Computed values

## reaction Ru(Me-amd)2* + H* → Ru(Me-amd)* + HMe-amd* on Ru(0001), HMe-amd: N,N'-dimethylacetamidine, Me-amd: N,N'-dimethylacetamidinate
rev-vdW-DF2 results
remark: this method missed its lab check; the path may rise further; a much lower path may exist; only an estimate, as no saddle converged
barrier height from the separately adsorbed reactants: 1.43 eV

## the reaction CH3NCH* + O* → CH3NC* + OH* on Mo(321)
RPBE//rev-vdW-DF2 results
barrier height from the separately adsorbed reactants: 1.38 eV

## the reaction Rh(Me-amd)(CO)2* + O* → Rh(CH3NC(CH3)NCH2)(CO)2* + OH* on Rh(111), Me-amd: N,N'-dimethylacetamidinate
rev-vdW-DF2 results
remark: this method missed its lab check
barrier height from the separately adsorbed reactants: 1.25 eV